Q: What does HSE06 on r2SCAN geometries give for an O atom (bonded to 1 In, 2 Ga and 1 Zn; 3.60 Å from the defect) at interstitial H (charge -1; as H on metal; nearest metals Zn at 1.7 Å, In at 2.0 Å, Ga at 2.4 Å, Zn at 3.0 Å and Ga at 3.1 Å) in a-InGaZnO4 cooled at a rate of 3 × 10¹² K/s (remark: such values missed their lab check; a learned potential made the glass; usually not the lowest form at this charge)?
A: The quadrupole coupling C_Q of ¹⁷O is 4.45 MHz.